Within ωB97M-V//ωB97X-D3(BJ), dissociative electron attachment to gas-phase WOCl yielding WO⁻ + Cl (remark: not checked against measurements) is found to have a thermochemical threshold energy at 0 K of 3.44 eV.
the gas-phase dissociative ionization e⁻ + SbMe2(NHMe) → SbMe2 + NHMe⁺ (rearranged) + 2 e⁻ was studied in B2GP-PLYP-D3(BJ)//ωB97X-D3(BJ) (remark: not checked against measurements), where its thermochemical threshold energy at 0 K equals 8.44 eV.
the gas-phase dissociative ionization e⁻ + HfCl(NMe2)2 → Hf(NMe2)2⁺ + Cl + 2 e⁻ was studied in B2GP-PLYP-D3(BJ)//ωB97X-D3(BJ) (remark: not checked against measurements), where its thermochemical threshold energy at 0 K equals 10.93 eV.
Within PBE0-D3(BJ)//ωB97X-D3(BJ), the gas-phase dissociative ionization e⁻ + GaMe(OiPr) → Ga(OiPr) + CH3⁺ + 2 e⁻ (remark: not checked against measurements) is found to have a thermochemical threshold energy at 0 K of 10.93 eV.
Within B2GP-PLYP-D3(BJ)//ωB97X-D3(BJ), the gas-phase dissociative ionization e⁻ + Zn(allyl)2 → Zn(allyl) + allyl⁺ + 2 e⁻ (remark: not checked against measurements) is found to have a thermochemical threshold energy at 0 K of 10.30 eV.
the gas-phase dissociative electron attachment e⁻ + IO → O + I⁻ was studied in CCSD(T)//ωB97X-D3(BJ) (remark: not checked against measurements), where its thermochemical threshold energy at 0 K equals -0.71 eV.
non-resonant production of the V⁺/S⁻ ion pair by electron impact on gaseous VS was studied in r2SCAN-D4//ωB97X-D3(BJ) (remark: not checked against measurements), where its thermochemical threshold energy at 0 K equals 9.40 eV.
the electron-induced loss of a singly charged hydrogen cation from gas-phase TiHCl$_{2}$ leaving neutral TiCl$_{2}$ and 2 free electrons was studied in ωB97M-V//ωB97X-D3(BJ) (remark: not checked against measurements), where its thermochemical threshold energy at 0 K equals 15.87 eV.
Within PBE0-D3(BJ)//ωB97X-D3(BJ), the gas-phase dissociative electron attachment e⁻ + LaHEt2 → LaHEt⁻ (rearranged) + C2H5 (remark: not checked against measurements) is found to have a thermochemical threshold energy at 0 K of 1.99 eV.
the gas-phase dissociative electron attachment e⁻ + ZnMe(CH2SiMe3) → Zn(CH2SiMe3) + CH3⁻ was studied in ωB97M-V//ωB97X-D3(BJ) (remark: not checked against measurements), where its thermochemical threshold energy at 0 K equals 3.11 eV.
the gas-phase dissociative ionization e⁻ + PbH3 → PbH2⁺ (as loosely held pieces) + H + 2 e⁻ was studied in PBE0-D3(BJ)//ωB97X-D3(BJ) (remark: not checked against measurements), where its thermochemical threshold energy at 0 K equals 8.10 eV.
Within r2SCAN-D4//ωB97X-D3(BJ), the gas-phase dissociative electron attachment e⁻ + Ru(CO)4(PMe3) → Ru(CO)3(PMe3)⁻ + CO (remark: not checked against measurements) is found to have a thermochemical threshold energy at 0 K of 0.26 eV.
Within CCSD(T)//ωB97X-D3(BJ), the gas-phase dissociative electron attachment e⁻ + La(SH) → La + SH⁻ (remark: not checked against measurements; spin-contaminated; an atom's spin-orbit lowering may be too small) is found to have a thermochemical threshold energy at 0 K of 1.49 eV.
the dissociative attachment process e + IrOCl4 → O + IrCl4⁻ in the gas phase was studied in B2GP-PLYP-D3(BJ)//ωB97X-D3(BJ) (remark: not checked against measurements), where its thermochemical threshold energy at 0 K equals -1.21 eV.
Within CCSD(T)//ωB97X-D3(BJ), dissociative electron attachment to gas-phase SiF$_{2}$Cl$_{2}$ yielding SiF$_{2}$Cl⁻ + Cl (remark: not checked against measurements) is found to have a thermochemical threshold energy at 0 K of 2.32 eV.
the reaction CH$_{3}$CHF(g) + e⁻ → CH$_{3}$CF(g) + H⁻(g) (parent molecule: 1-fluoroethyl radical) was studied in PBE0-D3(BJ)//ωB97X-D3(BJ) (remark: not checked against measurements), where its thermochemical threshold energy at 0 K equals 3.33 eV.
the gas-phase DI channel e⁻ + TiOCl → 2e⁻ + TiO⁺ + Cl was studied in r2SCAN-D4//ωB97X-D3(BJ) (remark: not checked against measurements), where its thermochemical threshold energy at 0 K equals 11.58 eV.
the gas-phase dissociative ionization e⁻ + AlOCl → AlO + Cl⁺ + 2 e⁻ was studied in r2SCAN-D4//ωB97X-D3(BJ) (remark: not checked against measurements), where its thermochemical threshold energy at 0 K equals 17.35 eV.
Within B2GP-PLYP-D3(BJ)//ωB97X-D3(BJ), the gas-phase dissociative electron attachment e⁻ + SnH(OMe) → Sn(OMe)⁻ + H (remark: not checked against measurements) is found to have a thermochemical threshold energy at 0 K of 1.71 eV.
the gas-phase dissociative electron attachment e⁻ + As(NH2) → As⁻ + NH2 was studied in PBE0-D3(BJ)//ωB97X-D3(BJ) (remark: not checked against measurements; a ground state's spin is unsure), where its thermochemical threshold energy at 0 K equals 1.85 eV.
the gas-phase dissociative ionization e⁻ + InMe3(OMe2) → InMe3⁺ + Me2O + 2 e⁻ was studied in ωB97M-V//ωB97X-D3(BJ) (remark: not checked against measurements), where its thermochemical threshold energy at 0 K equals 8.60 eV.
Within PBE0-D3(BJ)//ωB97X-D3(BJ), the gas-phase dissociative ionization e⁻ + Fe(CO)4(PH3) → Fe(CO)3(PH3) + CO⁺ + 2 e⁻ (remark: not checked against measurements; the double hybrid and the other functionals disagree; a ground state's spin is unsure) is found to have a thermochemical threshold energy at 0 K of 15.51 eV.
the gas-phase ion-pair formation e⁻ + iPrNH2 → iPr⁺ + NH2⁻ + e⁻ (parent molecule: isopropylamine) was studied in PBE0-D3(BJ)//ωB97X-D3(BJ) (remark: not checked against measurements), where its thermochemical threshold energy at 0 K equals 10.28 eV.
the reaction PHCl$_{2}$(g) + e⁻ → PCl$_{2}$(g) + H⁻(g) was studied in ωB97M-V//ωB97X-D3(BJ) (remark: not checked against measurements), where its thermochemical threshold energy at 0 K equals 2.30 eV.